First-principles data

SevenNet-0 (machine-learned potential) run on ordered Sc₀.₅Ga₀.₅N (R3̄m, no. 166) (remark: without LO-TO splitting) finished: highest optical phonon frequency at Γ = 644 cm⁻¹
PET-OMat-S (machine-learned potential) run on Fe₃Co₄Si (P4/mmm, no. 123) (remark: without LO-TO splitting) finished: highest optical phonon frequency at Γ = 325 cm⁻¹
PBEsol run on ScPtAuCu (Pmmm) (remark: without LO-TO splitting) finished: highest optical phonon frequency at Γ = 232 cm⁻¹
PET-OMat-S (machine-learned potential) run on Hf2W7 (P-3m1) (remark: without LO-TO splitting) finished: highest optical phonon frequency at Γ = 190 cm⁻¹
PBEsol run on AgAlSiO₄ (I4̄, no. 82) (remark: without LO-TO splitting) finished: highest optical phonon frequency at Γ = 955 cm⁻¹
PBEsol run on Na₂H₄AlO₄Cl (P4/nmm, no. 129) (remark: without LO-TO splitting) finished: highest optical phonon frequency at Γ = 3521 cm⁻¹
PET-OMat-S (machine-learned potential) run on MnFe₂Pt₂Ni₅ (P4mm, no. 99) (remark: without LO-TO splitting) finished: highest optical phonon frequency at Γ = 266 cm⁻¹
PET-OMAD-S+D3(BJ) (machine-learned potential) run on Au2HgGeS4 (I-42m) (remark: without LO-TO splitting) finished: highest optical phonon frequency at Γ = 344 cm⁻¹